[HSE06] Ga2Al3P5 (space group C2), Ge substituting for Al (site 2 of 2), 1 in 9 (remark: doubtful: it includes the strain energy of another functional's geometry): substitution energy = 2.52 eV
[r2SCAN] Ba2IrGaN (space group #123), substitutional Sr impurity at the Ba site (SrBa), site fraction 1/12: substitution energy = 0.01 eV
[PBEsol] Hf5BN4 (space group I4/m), C substituting for N, 1 in 12: substitution energy = 1.59 eV
[HSE06] chalcopyrite MgSiP2 (space group #122), substitutional Ir impurity at the Si site (IrSi), site fraction 1/10 (remark: doubtful: it includes the strain energy of another functional's geometry): substitution energy = 1.83 eV